Simulation summary

orthorhombic Al2 Ga1 Sb3(010) surface (Imm2), 6.5-Å-thick slab by SevenNet-0+D3(BJ) (machine-learned potential) -> surface energy 0.66 J/m2
Mg2GeSiN4 (Pc), neutral Ge-on-N antisite (site 2 of 4), 32-atom cell by GGA-PBE -> net spin moment of the cell 1 μB, largest spin moment on one atom 0.308 μB